DFT results

We ran r2SCAN meta-GGA on Ga5AsSb4 (space group R3m) and found that its mean density of states in a window of roughly ±0.2 eV centred on EF is 0.028 states/eV per atom.

When ZnAs2 (space group P-3m1) is calculated with DFT-LDA, the mean density of states in a window of roughly ±0.2 eV centred on EF is 0.351 states/eV per atom and the Fermi-surface average of vF is 9.087 10⁵ m/s.

We ran HISS+SOC on ordered In₀.₅Al₀.₅Au (space group P4/mmm, no. 123) and found that its mean density of states in a window of roughly ±0.2 eV centred on EF is 0.333 states/eV per atom and its Fermi-surface average of vF is 10.72 10⁵ m/s.

We ran optB88-vdW on Sr2ZnIn3 (space group Cm) and found that its mean density of states in a window of roughly ±0.2 eV centred on EF is 0.359 states/eV per atom.

We ran WC on NiCoGa₂ (space group P4/mmm, no. 123) and found that its mean density of states in a window of roughly ±0.2 eV centred on EF is 0.477 states/eV per atom and its Fermi-surface average of vF is 4.343 10⁵ m/s.

When PbGe₄C (space group P3m1, no. 156) (using the SnGe₄C cell parameters) is calculated with SCAN, the mean density of states in a window of roughly ±0.2 eV centred on EF is 0.198 states/eV per atom.

We ran DFT-LDA on TaNbNi (space group Fmmm, no. 69) and found that its mean density of states in a window of roughly ±0.2 eV centred on EF is 1.129 states/eV per atom.

When V₂TaIr (space group P4₂/mmc, no. 131) is calculated with DFT-LDA, the mean density of states in a window of roughly ±0.2 eV centred on EF is 0.741 states/eV per atom.

We ran r2SCAN meta-GGA on NbNi₆Si (space group P-6m2, no. 187) and found that its mean density of states in a window of roughly ±0.2 eV centred on EF is 0.386 states/eV per atom.

When Sc₂PtAg (space group P4/mmm, no. 123) is calculated with r2SCAN meta-GGA (remark: doubtful), the mean density of states in a window of roughly ±0.2 eV centred on EF is 0.624 states/eV per atom.

When TiRh2In (space group P4/mmm) is calculated with MS-PBEl, the mean density of states in a window of roughly ±0.2 eV centred on EF is 0.608 states/eV per atom and the Fermi-surface average of vF is 3.476 10⁵ m/s.

When Mg₃Pt₂Cu (space group P4/mmm, no. 123) is calculated with rSCAN, the mean density of states in a window of roughly ±0.2 eV centred on EF is 0.249 states/eV per atom.

When Zr₃S₄Te₂ (space group P-3m1, no. 164) (+0.5% isotropic strain within the (0001) plane) is calculated with rVV10, the mean density of states in a window of roughly ±0.2 eV centred on EF is 0.273 states/eV per atom, the ΔE vs. the undeformed cell is 0.392 meV/atom and the mean in-plane stress (negative in compression) is 0.588 GPa.

When L12 NbIr₃ (+0.75% isotropic strain within the (001) plane) is calculated with TASK, the mean density of states in a window of roughly ±0.2 eV centred on EF is 0.332 states/eV per atom and the Fermi-surface average of vF is 6.934 10⁵ m/s.

When Nb₂CrCu (space group Fm-3m, no. 225) is calculated with r2SCAN-L, the mean density of states in a window of roughly ±0.2 eV centred on EF is 0.849 states/eV per atom.

We ran DFT (PBEsol) on ordered Si₀.₅Ge₀.₃Sn₀.₂ (space group R3m, no. 160) and found that its mean density of states in a window of roughly ±0.2 eV centred on EF is 0.079 states/eV per atom, its shear modulus (VRH average) is 40.40 GPa, its isotropic Young's modulus in the Voigt–Reuss–Hill (VRH) scheme is 101.5 GPa, its elastic stiffness c11 is 124.1 GPa, its elastic stiffness c12 is 47.77 GPa and its elastic stiffness c13 is 32.84 GPa.